First-principles data

Crystal; Space group; Case; Functional; Remark; Result
La5InSe4; I4/m; -; HSE06; -; DOS within ~0.2 eV of EF 0.358 states/eV per atom
tetragonal AuAgIn4; P4/mmm; (101) surface, 11.3 Å thick; r²SCAN; -; "average nearest-neighbor distance 2.843 angstrom; slab thickness d between the centres of the outermost atoms 9.635 angstrom; minimum atomic pair distance r_min 2.824 angstrom"
monoclinic MgGaVS3Se; Cm; -; PBEsol; doubtful: the gap is so narrow that the bands may be crossed or inverted; calculated energy gap 0.1 eV
orthorhombic SrNiF4; Cmc21; (010) surface, 7.2 Å thick; HSE06; not the ground state; maximum local spin moment 1.793 μB
orthorhombic Ti5Re3; Pmm2; -; PET-OMAD-S (machine-learned potential); -; formation enthalpy -0.3 eV atom⁻¹
trigonal RbLiGeF6; P312; (11-20) surface, 7.8 Å thick; HISS+SOC; doubtful: it includes the strain energy of another functional's geometry; γ_surf 0.6 J/m2
monoclinic Sr3Pd8Au; C2/m; point defect Au_{i}^{×}, pure-element reservoirs, 36-atom supercell; SevenNet-l3i5 (machine-learned potential); doubtful: a label or description may not fit the structure that was computed; E_form 1.2 eV
monoclinic RuIr2Co; Cm; (010) surface, 4.0 Å thick; PBEsol; -; WF 4.9 eV
rhombohedral Y2SnC; R-3m; point defect V_{C}^{×}, pure-element reservoirs, 28-atom supercell; PBEsol; -; E_form 0.9 eV
Cu2HgSiSe2Te2; C2; Sb substituting for Te, 1 in 8; r²SCAN; -; "a-axis length 12.78 angstrom; cell length b 5.945 angstrom; unit-cell parameter c 5.940 angstrom; doped-site bond distance d_avg, averaged over the 4 nearest neighbours 2.588 angstrom; atomic volume change ΔΩ/Ω0 -0.070 %"
cubic Rb2ReBr6; Fm-3m; -; PBEsol; not the ground state; formation enthalpy -1.1 eV atom⁻¹
hexagonal ScRh3B4; P63/m; point defect Y_{Sc}, substitution level 1/4; r2SCAN+SOC; -; DOS within ~0.4 eV of EF 0.172 states/eV per atom